First-principles data

## GaN (space group R3m)
DD-PBE0 results
calculated smallest direct gap: 3.225 eV
experiment: GaN (P63mc): band gap = 3.39 eV (300 K)

## Zn3SSe2 (space group P3m1)
hybrid DFT (HSE06) results
calculated smallest direct gap: 2.478 eV

## Bi3Sr6IBr2 (space group C2/m), +4.5% (001) biaxial strain
DFT (PBEsol) results
calculated smallest direct gap: 0.757 eV

## Y2BiSbSe6 (space group Pm)
hybrid DFT (HSE06) results
calculated smallest direct gap: 1.356 eV

## PdP2 (space group C2/c), under uniaxial strain of -0.8% in the [001] direction
DFT (r2SCAN) results
calculated smallest direct gap: 0.944 eV

## GaBNAs (space group P-6m2), -3% (0001) biaxial strain
GLLB-SC results
calculated smallest direct gap: 0.587 eV

## TiSnSi2O7 (space group C2)
MS-PBEl results
calculated smallest direct gap: 1.890 eV

## B1 MgO, under uniaxial strain of +0.5% in the [111] direction
hybrid DFT (HSE06) results
calculated smallest direct gap: 6.511 eV
energy relative to the unstrained cell: 0.414 meV/atom
uniaxial stress, positive in tension: 1.812 GPa
experiment: unstrained MgO (magnesia, Fm-3m): band gap = 7.8 eV

## B2 KH, (001) biaxial strain, ε∥ = +2.4%, ε⊥ = 0
DFT (PBEsol) results
calculated smallest direct gap: 3.409 eV

## wurtzite ZnO (space group P63mc), +2% uniaxial strain along [11-20], other dimensions held
WC results
calculated smallest direct gap: 0.627 eV
experiment: unstrained ZnO (wurtzite, P63mc): band gap = 3.2 eV

## Ga8TeSe7 (space group P3m1), under uniaxial strain of +1.5% in the [11-20] direction
PBEsol+D3 results
calculated smallest direct gap: 0.520 eV

## AlGa2In2N5 (space group R3m)
CAM-B3LYP+SOC results
calculated smallest direct gap: 4.625 eV

## In2PAs (space group Pmc2_1)
TASK results
calculated smallest direct gap: 1.176 eV

## CdAg2GeSe2Te2 (space group C2), under uniaxial strain of +1% in the [010] direction
M06-SX results
calculated smallest direct gap: 0.848 eV

## Al2Ga4InAs7 (space group R3m), lattice fixed to that of InGa4Al2P7
hybrid DFT (HSE06) results
calculated smallest direct gap: 1.770 eV

## Sc4CaSrO8 (space group F-43m), +1.5% (110) biaxial strain
r2SCANh results
calculated smallest direct gap: 5.370 eV